Calculated properties

When the etch step CCl4(g) → CCl3 (near the surface, with no covalent bond to it) + Cl (on 1 Ga) (CCl4 breaking its C-Cl bond) on GaP (110) surface, no adsorbates (surface unit cell of 1.25 nm²) is calculated with r²SCAN+rVV10, the chlorine-carbon distance in the transition-state geometry, for the bond that breaks is 2.50 Å and the ν_imag of the transition state (lower bound) is 196 cm-1.